{"compound": "W on Zn's site with added H near the interface of amorphous Al2O3 on amorphous InGaZn4O7", "system": "0.0 Å into the amorphous Al2O3 from interface 1", "method": "HSE06 hybrid DFT", "remark": "one site in one model; this method missed its lab check", "isotropic W-183 hyperfine coupling constant of the atom with the largest spin density, charge state +2 [MHz]": -127.5}
{"compound": "substitutional W on the Hf site near the interface of amorphous HfO2 on monolayer WS2", "system": "layer: amorphous HfO2, distance from interface 1: 5.7 Å, bonded atoms: 6 O", "method": "HSE06+D3(BJ)", "remark": "one site in one model; this method missed its lab check", "isotropic W-183 hyperfine coupling constant of the atom with the largest spin density, charge state +1 [MHz]": -82.6}